First-principles data

SiH2I2* → SiH2I* + I* on a CoSi(100) slab (Co/Si-terminated) with a preadsorbed I coverage of 5.1 nm⁻², slab area 1.17 × 10⁻¹⁴ cm² per cell / rev-vdW-DF2 (remark: this method missed its lab check on clean surfaces' barriers; it may split as it lands; the layer rearranges into a higher form than its reference, and a lower one may exist; the search may have missed a lower arrangement of the layer; only an estimate, as no saddle converged) / intrinsic activation energy of the surface step, from the adsorbed reactant 1.20 eV
reaction Ir(cod)(Cp)* → Ir(cyclo[CCH2CH2CHCHCH2CH2CH])(Cp)* + H* on Ir(211) precovered with 1.6 (Cp) per nm², 1.82 nm² cell, cod: 1,5-cyclooctadiene / optB88-vdW//rev-vdW-DF2 (remark: the same calculation in rev-vdW-DF2 missed its lab check on clean surfaces' barriers; an adsorbate's ring lies on the surface, and has nearly left its metal; the barrier may be far too high, as the path may not begin at the reactant's lowest pose) / intrinsic activation energy of the surface step, from the adsorbed reactant 0.92 eV
aqueous-phase Si–N bond cleavage by H2O in the silicon nitride model cluster SiF3-NHSiH3, neat H₂O, associative path, 6 added explicit H₂O / ωB97M-V/SMD//B3LYP-D4 (remark: this method missed its lab check; rough, as its top isn't a saddle; ωB97M-V's Si-N barriers are far below those from measured etch rates) / gas-phase electronic contribution to the activation free energy at 25 °C -21.1 kJ/mol / continuum solvation contribution to the Gibbs energy of activation at 25 °C -3.5 kJ/mol / zero-point energy contribution to the Gibbs free energy of activation at 25 °C 6.2 kJ/mol / ΔH‡_thermal (25 °C, excl. ZPE) 2.9 kJ/mol / −TΔS‡ at 25 °C 41.2 kJ/mol
CO2 adsorbed on the clean Al(111) surface, associative (non-dissociative) adsorption at 0.91 nm⁻² / rev-vdW-DF2 (remark: the same calculation in r2SCAN+rVV10 missed its lab check; at best metastable, as a reacted form is lower in r2SCAN+rVV10) / E_slab+ads − E_slab − E_ads,free -0.60 eV